Crystal  System  Method  Remark  log10 of the ZPE-corrected reverse rate constant in s⁻¹ at 125 °C  log10 of the ZPE-corrected reverse rate constant in s⁻¹ at 400 °C
SiO2 on Si0.75Ge0.25(001) strained to Si  Si dangling bond (backed by two Si and one Ge, a model of the Pb1 centre) near the interface, 1.0 Å into the Si0.75Ge0.25 from interface 1, total charge 0, reaction: Si• + HF → Si-F + H  r2SCAN+rVV10 + transition-state theory with a kT/h prefactor  one path at one site in one model; a route with other bond changes is lower; an end point may not be fully relaxed; more than one step, with one saddle converged; not checked against measurements  -1.5  4.6
SiO$_{2}$/Si(001) interface  Si dangling bond (backed by three Si, a model of the Pb1 centre) near the interface, 0.6 Å into the Si from interface 2, total charge 0, reaction: Si-H + NH3 → Si-NH2 + H2  RPBE + transition-state theory with a kT/h prefactor  one path at one site in one model; an end point may not be fully relaxed; more than one step, with one saddle converged; not checked against measurements  -5.1  2.5
a Si dangling bond (backed by two Si and one O) near the interface of HfO2/SiO2 on Si(001)  0.5 Å into the Si from interface 4, the lower (001) face of Si against SiO2, total charge +1, reaction: Si-H + H on an anion → bare Si + H2  r2SCAN + transition-state theory with a kT/h prefactor  one path at one site in one model; the same calculation in HSE06 missed its lab check  5.9  9.0
regular Si-O bond near the interface of HfO2/SiO2 on Si0.75Ge0.25(001) strained to Si  0.5 Å into the amorphous SiO2 from interface 1, the upper (001) face of Si0.75Ge0.25 against SiO2, total charge 0, reaction: Si-O + NH3 → Si-NH2 + H-O  HISS + transition-state theory with a kT/h prefactor  one path at one site in one model; may include a change elsewhere in the stack; the products have a lower arrangement; not checked against measurements  5.6  8.8